{"compound": "KAu3Sn3", "space_group": "Pmmn", "system": "(001) surface, 9.3 Å film", "method": "HSE06 hybrid DFT", "remark": "doubtful: it includes the strain energy of another functional's geometry", "E_surf [J m⁻²]": 0.53}